Calculated properties

[DD-PBE0 on HSE06 geometries] monoclinic hafnium oxide, tantalum–strontium defect pair (Ta_{Hf}–Sr_{Hf}), charge 0, spin 1/2, about C1 symmetry, nucleus: Hf with 7 O at 2.03 to 2.23 Å, 3.09 Å from the atom with the most spin (remark: the isotropic part lacks core polarization): A_iso(¹⁷⁷Hf) = -6.97 MHz, axial part (A∥ − A_iso)/2 of the ¹⁷⁷Hf hyperfine tensor = -0.32 MHz